Computed values

Task: estimate the r2SCAN meta-GGA result for an O atom (bonded to 3 In at 2.06 to 2.13 Å) in a-In–Ga–Zn–O with cation ratio In:Ga:Zn = 5:1:3 (non-defective cell, melt-quench realization 3) (remark: such values missed their lab check; a learned potential made the glass).
Answer: ¹⁷O quadrupole coupling constant (C_Q) 4.91 MHz and EFG asymmetry parameter η 0.11

Q: What does r2SCAN meta-GGA give for an O atom (bonded to 1 In, 1 Ga and 1 Zn; 2.97 Å from the defect) at interstitial H (charge -1; as H on metal; nearest metals Zn at 1.8 Å, In at 1.9 Å, Zn at 2.8 Å, Ga at 3.0 Å and Zn at 3.2 Å) in amorphous In-Ga-Zn oxide (In:Ga:Zn = 1:2:1) (remark: such values missed their lab check; a learned potential made the glass; usually not the lowest form at this charge; includes a lasting rearrangement of the glass)?
A: The ¹⁷O quadrupole coupling constant (C_Q) is 6.06 MHz and the EFG asymmetry parameter η is 0.50.

Task: estimate the HSE06 on r2SCAN geometries result for an O atom (bonded to 2 Ga and 2 Zn; to 2 Ga and 1 Zn without the defect; 3.64 Å from the defect) at an O vacancy holding one H (charge -1; as H on metal; the missing O was bonded to 2 Ga and 1 Zn; nearest metals Ga at 1.3 Å, Ga at 2.0 Å, Zn at 2.1 Å, Ga at 3.1 Å and Ga at 3.3 Å) in amorphous gallium zinc oxide with an atomic Ga:Zn ratio of 2:1 (remark: such values missed their lab check; a learned potential made the glass; metals trap two of the electrons, and in HSE06 such forms are almost never as stable as charge +1).
Answer: ¹⁷O quadrupole coupling constant (C_Q) 3.11 MHz

Q: What does LAK on r2SCAN geometries give for an O atom (bonded to 2 In and 1 Ga at 1.85 to 2.12 Å) in amorphous In-Ga-Zn oxide (In:Ga:Zn = 4:1:1) (defect-free, quenched sample 1) (remark: such values missed their lab check; a learned potential made the glass)?
A: The ¹⁷O quadrupole coupling constant (C_Q) is 3.50 MHz.

Q: What does HSE06 on r2SCAN geometries give for an O atom (bonded to 2 In and 1 Ga; 3.29 Å from the defect) at an O vacancy holding two H (charge +2; as one H on metal and a hydroxyl; the missing O was bonded to 2 In and 1 Ga; nearest metals Ga at 1.9 Å, In at 2.3 Å, In at 2.3 Å, Ga at 3.6 Å and In at 3.7 Å) in amorphous indium gallium oxide with an atomic In:Ga ratio of 1:1 (remark: such values missed their lab check; a learned potential made the glass)?
A: The ¹⁷O quadrupole coupling constant (C_Q) is 4.07 MHz.

Q: What does HSE06 on r2SCAN geometries give for an O atom (bonded to 3 In and 1 Zn; to 3 In and 2 Zn without the defect; 3.80 Å from the defect) at interstitial H (charge -1; as H on metal; nearest metals Ga at 1.8 Å, Zn at 1.8 Å, Zn at 2.0 Å, Ga at 2.7 Å and In at 3.5 Å) in InGaZnO$_{4}$ quenched into the amorphous state at 270 K ps⁻¹ (remark: such values missed their lab check; a learned potential made the glass; usually not the lowest form at this charge)?
A: The ¹⁷O quadrupole coupling constant (C_Q) is 2.87 MHz.

Q: What does r2SCAN with semicore states give for an O atom (bonded to 4 Zn at 1.94 to 2.03 Å) in amorphous gallium zinc oxide with an atomic Ga:Zn ratio of 1:5 (non-defective cell, melt-quench realization 1) (remark: such values missed their lab check; a learned potential made the glass)?
A: The ¹⁷O quadrupole coupling constant (C_Q) is -2.04 MHz.

Q: What does HSE06 on r2SCAN geometries give for an O atom (bonded to 2 In and 2 Zn; 3.05 Å from the defect) at an O vacancy holding two H (charge +2; as one H on metal and a hydroxyl; the missing O was bonded to 1 In and 3 Zn; nearest metals Zn at 2.0 Å, Zn at 2.3 Å, Zn at 2.4 Å, In at 2.4 Å and Zn at 3.2 Å) in amorphous indium zinc oxide with an atomic In:Zn ratio of 1:3 (remark: such values missed their lab check; a learned potential made the glass)?
A: The ¹⁷O quadrupole coupling constant (C_Q) is 1.55 MHz.

Task: estimate the HSE06 on r2SCAN geometries result for an O atom (bonded to 2 In and 2 Zn; 3.76 Å from the defect) at interstitial H (charge +1; as a hydroxyl; nearest metals In at 2.6 Å, In at 2.7 Å, In at 2.7 Å, Zn at 2.9 Å and Ga at 3.0 Å) in a-In–Ga–Zn–O with cation ratio In:Ga:Zn = 3:1:2 (remark: such values missed their lab check; a learned potential made the glass; the structure isn't a minimum in HSE06).
Answer: ¹⁷O quadrupole coupling constant (C_Q) 2.57 MHz

Task: estimate the HSE06 on r2SCAN geometries result for an O atom (bonded to 4 In at 2.14 to 2.26 Å) in a-In$_{2}$O$_{3}$ (non-defective cell, melt-quench realization 3) (remark: such values missed their lab check; a learned potential made the glass).
Answer: ¹⁷O quadrupole coupling constant (C_Q) -2.32 MHz

Task: estimate the HSE06 on r2SCAN geometries result for an O atom (bonded to 3 In and 1 Zn at 2.06 to 2.33 Å) in a-In–Ga–Zn–O with cation ratio In:Ga:Zn = 1:1:4 (non-defective cell, melt-quench realization 2) (remark: such values missed their lab check; a learned potential made the glass).
Answer: ¹⁷O quadrupole coupling constant (C_Q) -2.52 MHz

Task: estimate the r2SCAN meta-GGA result for an O atom (bonded to 2 In and 1 Zn; 3.17 Å from the defect) at an O vacancy holding one H (charge +1; as H on metal; the missing O was bonded to 4 In; nearest metals In at 2.0 Å, In at 2.3 Å, In at 2.5 Å, In at 2.7 Å and In at 3.6 Å) in a-In–Ga–Zn–O with cation ratio In:Ga:Zn = 2:1:1 (remark: such values missed their lab check; a learned potential made the glass).
Answer: ¹⁷O quadrupole coupling constant (C_Q) 5.05 MHz and EFG asymmetry parameter η 0.34

Q: What does LAK on r2SCAN geometries give for an O atom (bonded to 2 In and 2 Zn at 1.97 to 2.33 Å) in amorphous In-Ga-Zn oxide (In:Ga:Zn = 5:1:6) (defect-free, quenched sample 2) (remark: such values missed their lab check; a learned potential made the glass; the sign means little, as η is near 1)?
A: The ¹⁷O quadrupole coupling constant (C_Q) is 2.03 MHz.

Task: estimate the LAK on r2SCAN geometries result for an O atom (bonded to 3 Ga; 2.86 Å from the defect) at an O vacancy holding one H (charge +1; as H on metal; the missing O was bonded to 3 Ga; nearest metals Ga at 1.7 Å, Ga at 2.0 Å, Ga at 2.7 Å, Zn at 3.2 Å and Zn at 3.2 Å) in amorphous Ga-Zn oxide (Ga:Zn = 1:1) (remark: such values missed their lab check; a learned potential made the glass).
Answer: ¹⁷O quadrupole coupling constant (C_Q) 3.65 MHz

Task: estimate the LAK on r2SCAN geometries result for an O atom (bonded to 2 In and 2 Ga at 1.95 to 2.31 Å) in a-In–Ga–Zn–O with cation ratio In:Ga:Zn = 2:1:2 (non-defective cell, melt-quench realization 1) (remark: such values missed their lab check; a learned potential made the glass; the sign means little, as η is near 1).
Answer: ¹⁷O quadrupole coupling constant (C_Q) -1.74 MHz

Task: estimate the HSE06 on r2SCAN geometries result for an O atom (bonded to 2 In and 1 Ga; 3.24 Å from the defect) at an O vacancy holding one H (charge -1; as H on metal; the missing O was bonded to 1 In, 2 Ga and 1 Zn; nearest metals Ga at 1.3 Å, In at 1.7 Å, Zn at 2.7 Å, Ga at 3.1 Å and Zn at 3.3 Å) in a-In–Ga–Zn–O with cation ratio In:Ga:Zn = 2:1:3 (remark: such values missed their lab check; a learned potential made the glass; metals trap two of the electrons, and in HSE06 such forms are almost never as stable as charge +1).
Answer: ¹⁷O quadrupole coupling constant (C_Q) 4.72 MHz